Calculated properties

LAK on r²SCAN geometries run on amorphous gallium zinc oxide with an atomic Ga:Zn ratio of 5:1, O atom (neighbours Ga at 1.87 Å (which has 3 O), Ga at 1.90 Å (5 O), Zn at 1.94 Å (3 O); 2.88 Å from the defect) at an O vacancy with one H 2.9 Å away (charge 0; as H on metal; the missing O was bonded to 3 Ga; the metals nearest to the vacant site are Ga at 1.7 Å, Ga at 1.8 Å, Ga at 2.2 Å, Ga at 3.4 Å and Ga at 3.4 Å) (remark: a learned potential made the glass; this form is never the stable one in HSE06) finished: atomic s spin population ρ_s in the PAW sphere = 0.008 electrons, n_p↑ − n_p↓ within the atomic PAW sphere = 0.076 electrons